Calculated properties

Ti(NH)Br₂(a) → TiBr₂(a) + NH(a), TiN(100), N/Ti termination; harmonic transition-state theory on r2SCAN+rVV10//rev-vdW-DF2 (remark: the same calculation in rev-vdW-DF2 missed its lab check on barriers; the saddle has no imaginary mode on a rigid slab; the barrier may be too low, as DFT didn't follow the whole path); base-10 logarithm of the forward reaction rate constant in s⁻¹ at 200 °C -15.5; base-10 logarithm of the forward reaction rate constant in s⁻¹ at 300 °C -10.6; base-10 logarithm of the forward reaction rate constant in s⁻¹ at 400 °C -7.1; 300 °C reverse rate constant per site at unit coverages, log10(k/s⁻¹) 6.2
Lu-doped wurtzite AlN with Lu on 8.33% of cation sites, (0001)-oriented film at -2% biaxial strain, single Al₄₄Lu₄N₄₈ special quasirandom structure; DFT-PBEsol (remark: the same calculation in r2SCAN+rVV10 missed its lab check); kt² 5.3 %
SiO₂ (amorphous, low density), one Ar atom, single-cell bottleneck in a ring containing 9 silicon and 9 oxygen atoms, center-to-nearest-atom distance 2.78 Å in the pristine glass, closest approach 2.93 Å between Ar and O; transition-state theory on r2SCAN+rVV10 (remark: not checked against measurements; the glass is a bond-switching model; uncertain by an order of magnitude or more; a real film may be far more permeable); log10 of that cell's dilute-gas permeability in mol/(m s Pa) at 25 °C -13.6; log10 of that cell's dilute-gas permeability in mol/(m s Pa) at 200 °C -13.6; log10 of that cell's dilute-gas permeability in mol/(m s Pa) at 400 °C -13.6; log10 of that cell's dilute-gas permeability in mol/(m s Pa) at 900 °C -13.6
monoclinic HfO₂ (P2₁/c), defect pair of a substitutional Si impurity at the Hf site and a substitutional Si impurity at the Hf site, charge 0, C1 symmetry, local vibrational mode: the highest of 2, mainly a stretch of O-Si; RPBE at r2SCAN's lattice (remark: its lab check passed, but had no case like this); harm. freq. 911 cm^-1